DFT results

Na_i in 4H-SiC (polytype 4H, defect charge +1, defect conc. 1E20/cm3, excl. free-carrier scattering, directional avg.) was studied in PBEsol (partly with r2SCAN force constants) + T-matrix and Boltzmann transport (remark: the same calculation in r2SCAN missed its lab check on dopants that give free carriers; the defect's scattering is probably a little low; from a small supercell, whose images affect the defect strongly), where its lattice thermal conductivity at 300 K (with only the defect's force-constant change, as if it had no mass) equals 315 W/(m K).